| Crystal | Space group | Method | r2SCAN-based critical temperature within the isotropic Migdal–Eliashberg formalism [K] |
|---|---|---|---|
| MgMo2N3 | P63/mmc | isotropic Eliashberg theory in r2SCAN | 6.6 |
| Cu₂DySi₂ | I4/mmm, tetragonal | isotropic Eliashberg theory in r2SCAN | 0.0 |
| PbPt | P6₃/mmc, hexagonal | isotropic Eliashberg theory in r2SCAN | 2.5 |
| AgCu4CdSn2Te4Se4 | P-42m | isotropic Eliashberg theory in r2SCAN | 0.0 |
| Ac3Os | C2/m | isotropic Eliashberg theory in r2SCAN | 0.6 |
| Pd₂NaTe₃ | R3m, rhombohedral | isotropic Eliashberg theory in r2SCAN | 2.1 |
| NbTi₃C₄ | I4/mmm, tetragonal | isotropic Eliashberg theory in r2SCAN | 1.0 |
| RaThAuHgPb2 | P3m1 | isotropic Eliashberg theory in r2SCAN | 0.0 |
| Mg₂Na₂N | R3̄m, rhombohedral | isotropic Eliashberg theory in r2SCAN | 0.0 |
| TlHf₂C | P6₃/mmc, hexagonal | isotropic Eliashberg theory in r2SCAN | 0.0 |
| CsLaNi4P4 | P4/nmm | isotropic Eliashberg theory in r2SCAN | 3.8 |
| Nb2MoGe2 | P4/mbm | isotropic Eliashberg theory in r2SCAN | 5.1 |
| Hf₄S | P2/c, monoclinic | isotropic Eliashberg theory in r2SCAN | 0.9 |
| Ti₄N₃ | R3̄m, rhombohedral | isotropic Eliashberg theory in r2SCAN | 2.5 |
| PtNbGe | Pnma, orthorhombic | isotropic Eliashberg theory in r2SCAN | 6.4 |
| Ti3C2Se | P63/mmc | isotropic Eliashberg theory in r2SCAN | 0.0 |